First-principles data

We ran HSE06 on a (111) slab of CIn2Ni6 [#225] (13.0 Å film) (remark: doubtful: it includes the strain energy of another functional's geometry) and found that its specific surface energy is 1.47 J/m2.

We ran HSE06 on a (100) slab of AsO8VY2 [#119] (10.6 Å film) and found that its specific surface energy is 0.57 J/m2.

When a (100) slab of AsCaPPd2 [#107] (8.4 Å film) is calculated with PBEsol, the specific surface energy is 0.99 J/m2.

When a (010) slab of Ca2N2S [#15] (3.9 Å film) is calculated with PET-MAD-S 1.6 (machine-learned potential), the specific surface energy is 0.84 J/m2.

When a (100) slab of Co4Fe5 [#139] (8.4 Å film) is calculated with PET-OMat-S (machine-learned potential), the specific surface energy is 2.70 J/m2.

When a (100) slab of stannite-type CuInS4Zn2 (5.4 Å film) is calculated with LDA (remark: doubtful: it includes the strain energy of another functional's geometry), the specific surface energy is 1.51 J/m2.

We ran PET-OMat-S (machine-learned potential) on the (100) surface of SrScSb [P4/nmm] (9.0 Å film) and found that its specific surface energy is 0.64 J/m2.

When a (10-10) slab of AgAu2CaZn2 [#164] (7.7 Å film) is calculated with HSE12s (remark: doubtful: it includes the strain energy of another functional's geometry), the specific surface energy is 1.04 J/m2.

When a (110) slab of Au2Ba [#141] (4.7 Å film) is calculated with HSE06 (remark: doubtful: it includes the strain energy of another functional's geometry), the specific surface energy is 0.46 J/m2.

We ran optB88-vdW on a (11-20) slab of BaInPt2 [#194] (11.6 Å film) (remark: doubtful: it includes the strain energy of another functional's geometry) and found that its specific surface energy is 1.00 J/m2.

When a (11-20) slab of lithium chloride (LiCl) [#194] (10.6 Å film) is calculated with PBEsol, the specific surface energy is 0.34 J/m2.

We ran r2SCAN on a (100) slab of Ni2RuW [#119] (5.5 Å film) and found that its specific surface energy is 3.16 J/m2.